- Ti2AgC (P-3m1): DFT (r2SCAN) volume 14.2 Å³ per atom
- AlSbO3 (R-3): r2SCAN+rVV10 exfoliation energy 15.3 meV/Å²
- GaSn2TaO6 (R3): DFT (r2SCAN) bulk modulus 30 GPa
- Ba2GaHfO5F(114) surface (I4mm): DFT (r2SCAN) surface energy 1.17 J/m²
- CoZnGe (P4/nmm), (001) surface, slab: large: DFT (r2SCAN) adsorption energy of C by r2SCAN 3.66 eV, adsorption energy of CH3 by r2SCAN 0.46 eV, adsorption energy of C less that of CH3 by r2SCAN 3.20 eV
- Ba4Mo3Se7 (Fm-3m), neutral missing Se atom, at the Se-rich extreme: DFT (r2SCAN) formation energy 3.77 eV
- Pb4TeBr6 (Imm2): r2SCAN+rVV10 density 7.04 g/cm³, energy above competing phases 28 meV/atom, cohesive energy 3.07 eV/atom
- BaSrTiGeO6 (F-43m): DFT (r2SCAN) bulk modulus 187 GPa
- CaMgSe2 (R-3m): r2SCAN+rVV10 density 4.02 g/cm³, energy above competing phases 20 meV/atom, cohesive energy 4.24 eV/atom
- CuGa2AsTe2 (I-4m2): r2SCAN+rVV10 volume 25.4 Å³ per atom
- Li4Sc3Zr7Ir8Cu3Sn6Sb4 (Cm): DFT (r2SCAN) density 9.55 g/cm³, energy above competing phases 44 meV/atom, cohesive energy 5.30 eV/atom
- ZnBeSnSiN4 (Pc): DFT (r2SCAN) density 5.42 g/cm³, energy above competing phases 30 meV/atom, cohesive energy 4.74 eV/atom
- V5O12 (P21/c): r2SCAN+U bulk modulus 48 GPa
- Mg2Cu (Fddd), slab: large: DFT (r2SCAN) adsorption energy of Cl by r2SCAN -2.08 eV
- Cs2SiF6 (Fm-3m): r2SCAN+rVV10 bulk modulus 23 GPa
- ZrWC2(10-14) surface (R-3m): the study of adsorption in HSE06+D4 (starting from r2SCAN's structures) adsorption energy of H by HSE06+D4 -0.20 eV, adsorption energy of N by HSE06+D4 -0.52 eV, adsorption energy of H less that of N by HSE06+D4 0.32 eV